First-principles data

With HISS, we obtain for Mg5CdTe2SSe3 in Pmm2 (remark: doubtful: it includes the strain energy of another functional's geometry) an excess enthalpy over a mechanical mixture of Pmm2 Mg5CdS3Se3 and Pmm2 Mg5CdTe3Se3 of 17.70 meV/atom.

With revTPSS, we obtain for Mg5CdTeS2Se3 in Pmm2 (remark: doubtful: it includes the strain energy of another functional's geometry) an excess enthalpy over a mechanical mixture of Pmm2 Mg5CdS3Se3 and Pmm2 Mg5CdTe3Se3 of 22.39 meV/atom.